Computed values

crystal & system & functional & remark & ¹⁷O NMR quadrupolar coupling parameter C_Q [MHz] \\
\hline
non-crystalline InGaZnO$_4$ & O atom (bonded to 1 In and 2 Ga at 1.82 to 2.09 Å), undefected host, quenched structure no. 2 & HSE06 on r2SCAN geometries & such values missed their lab check; a learned potential made the glass & 5.15 \\